Formula  Case  Functional  Remark  log₁₀ of the uptake selectivity ratio, TiN(100) over Si3N4, at 150 °C  log₁₀ of the uptake selectivity ratio, TiN(100) over Si3N4, at 250 °C  log₁₀ of the uptake selectivity ratio, TiN(100) over Si3N4, at 350 °C
bare TiN(100) versus amorphous Si3N4 with 4.3 NH2 and 4.3 NH per nm²  initial uptake of bis(ethylcyclopentadienyl)ruthenium after the inhibitor pivalic acid (100 Pa; a layer with a one-molecule gap in each cell wherever it stays), precursor at 10 Pa  transition-state theory on optB88-vdW//r2SCAN+rVV10 (no better than guessing on published processes)  r2SCAN+rVV10 missed its lab check on sticking probabilities; first steps on ideal surfaces, not a film's selectivity; one patch of a glass that a learned potential made; the slab has a lower form; this approach missed its lab check on selectivity; uptake on Si3N4 may be too high; uptake on TiN(100) may be too low  -43.3  -34.9  -29.2